{"compound": "interstitial O at the asymmetric 52.2° grain boundary (3 -4 0)/(2 -11 10) (Σ75) in CsCl-type NiAl", "system": "site ranked 73 of 141 from the most stable by a learned potential, 0.81 solute atoms per nm²", "method": "PBEsol + Landauer transport", "remark": "the same calculation in r2SCAN missed its lab check on pure metals' clean boundaries; it moved off that site as it relaxed; may depend on the cell's size; may not be converged", "RA_doped − RA_clean [fΩ m²]": 0.085, "ASR (area-specific resistance) [fΩ m²]": 0.773, "1 − T̄ for electrons incident from the (3 4̄ 0) grain (T̄ = mean transmission probability) [%]": 44.2, "1 − T̄ for electrons incident from the (2 1̄1 10) grain (T̄ = mean transmission probability) [%]": 44.6, "Landauer G/A [×10¹⁵ S/m²]": 0.5745}
{"compound": "H-decorated (112̄4)[11̄00] symmetric tilt grain boundary in hcp Ru", "system": "interstitial solute, N/A = 1.55 nm⁻²", "method": "PBEsol + Landauer transport", "remark": "the same calculation in r2SCAN missed its lab check on pure metals' clean boundaries; may not be converged", "RA_doped − RA_clean [fΩ m²]": -0.023, "ASR (area-specific resistance) [fΩ m²]": 0.719, "mean electron reflection probability [%]": 55.8, "Landauer G/A [×10¹⁵ S/m²]": 0.7756}
{"compound": "C at the Σ9 (114)[1-10] symmetric tilt grain boundary in bcc Mo", "system": "interstitial, 2.37 solute atoms per nm²", "method": "r²SCAN + Landauer transport", "remark": "this method missed its lab check on pure metals' clean boundaries", "RA_doped − RA_clean [fΩ m²]": 0.084, "ASR (area-specific resistance) [fΩ m²]": 0.975, "mean electron reflection probability [%]": 54.5, "Landauer G/A [×10¹⁵ S/m²]": 0.5591}
{"compound": "C at the Σ5 (210)[001] symmetric tilt grain boundary in fcc Cu", "system": "interstitial, 3.5 solute atoms per nm²", "method": "LAK + Landauer transport", "remark": "the same calculation in r2SCAN missed its lab check on pure metals' clean boundaries", "RA_doped − RA_clean [fΩ m²]": 0.273, "ASR (area-specific resistance) [fΩ m²]": 0.419, "mean electron reflection probability [%]": 32.6, "Landauer G/A [×10¹⁵ S/m²]": 0.7780}
{"compound": "fcc Ir Σ5 (310)[001] symmetric tilt grain boundary with Al segregant", "system": "on Ir sites, solute coverage 1.07 atoms/nm²", "method": "PBEsol + Landauer transport", "remark": "the same calculation in r2SCAN missed its lab check on pure metals' clean boundaries; may not be converged", "RA_doped − RA_clean [fΩ m²]": 0.039, "ASR (area-specific resistance) [fΩ m²]": 0.822, "mean electron reflection probability [%]": 62.9, "Landauer G/A [×10¹⁵ S/m²]": 0.7643}
{"compound": "Mn substituting for Ru at the Σ3 (112)[11̄0] symmetric tilt grain boundary in CsCl-type RuAl", "system": "solute coverage 4.59 atoms/nm²", "method": "r²SCAN + Landauer transport", "remark": "this method missed its lab check on pure metals' clean boundaries; the solute changed the boundary's structure; what a magnetic solute adds depends strongly on the functional; may not be converged", "RA_doped − RA_clean [fΩ m²]": 0.894, "ASR (area-specific resistance) [fΩ m²]": 1.55, "mean electron reflection probability [%]": 67.9, "Landauer G/A [×10¹⁵ S/m²]": 0.4384}
{"compound": "Ti occupying Si sites at the (131) twin plane in C54 TiSi₂", "system": "1.37 solute atoms per square nanometre, a-axis shortest, c-axis longest", "method": "r²SCAN + Landauer transport", "remark": "this method missed its lab check on pure metals' clean boundaries; may not be converged", "RA_doped − RA_clean [fΩ m²]": -0.050, "ASR (area-specific resistance) [fΩ m²]": 1.89, "mean electron reflection probability [%]": 54.1, "Landauer G/A [×10¹⁵ S/m²]": 0.2862}
{"compound": "Al substituting for Co at the Σ11 (113)[1-10] symmetric tilt grain boundary in fluorite CoSi2", "system": "1.07 solute atoms per nm²", "method": "r²SCAN + Landauer transport", "remark": "this method missed its lab check on pure metals' clean boundaries; may not be converged", "RA_doped − RA_clean [fΩ m²]": 0.35, "ASR (area-specific resistance) [fΩ m²]": 2.33, "mean electron reflection probability [%]": 65.2, "Landauer G/A [×10¹⁵ S/m²]": 0.2792}
{"compound": "Cl substituting for Al at the Σ11 (113)[1-10] symmetric tilt grain boundary in L12 Al3Sc", "system": "solute coverage 1.81 atoms/nm²", "method": "LAK + Landauer transport", "remark": "the same calculation in r2SCAN missed its lab check on pure metals' clean boundaries; may not be converged", "RA_doped − RA_clean [fΩ m²]": -0.15, "ASR (area-specific resistance) [fΩ m²]": 1.62, "mean electron reflection probability [%]": 48.1, "Landauer G/A [×10¹⁵ S/m²]": 0.2963}
{"compound": "fcc Rh Σ5 (210)[001] symmetric tilt grain boundary with Sn segregant", "system": "on Rh sites, solute coverage 6.19 atoms/nm²", "method": "LAK + Landauer transport", "remark": "the same calculation in r2SCAN missed its lab check on pure metals' clean boundaries; may not be converged", "RA_doped − RA_clean [fΩ m²]": 0.336, "ASR (area-specific resistance) [fΩ m²]": 0.637, "mean electron reflection probability [%]": 60.2, "Landauer G/A [×10¹⁵ S/m²]": 0.9449}
{"compound": "(101)-twinned MnP-type NiSi with Si replaced by Ni at the twin boundary", "system": "solute coverage 1.98 atoms/nm²", "method": "r²SCAN + Landauer transport", "remark": "this method missed its lab check on pure metals' clean boundaries; a lower structure may exist; may not be converged", "RA_doped − RA_clean [fΩ m²]": 1.09, "ASR (area-specific resistance) [fΩ m²]": 2.76, "mean electron reflection probability [%]": 63.3, "Landauer G/A [×10¹⁵ S/m²]": 0.2290}
{"compound": "B impurity in a Σ7 [1̄11](321) symmetric tilt boundary of BCC W", "system": "interstitial solute, N/A = 2.66 nm⁻²", "method": "r²SCAN + Landauer transport", "remark": "this method missed its lab check on pure metals' clean boundaries; the solute changed the boundary's structure; may not be converged", "RA_doped − RA_clean [fΩ m²]": 0.17, "ASR (area-specific resistance) [fΩ m²]": 1.34, "mean electron reflection probability [%]": 52.7, "Landauer G/A [×10¹⁵ S/m²]": 0.3920}